| compound | space group | functional | formation energy [eV/atom] |
|---|---|---|---|
| Cs$_{2}$KInBr$_{2}$Cl$_{2}$ | P2/m, No. 10 | DFT (PBEsol) | -1.62 |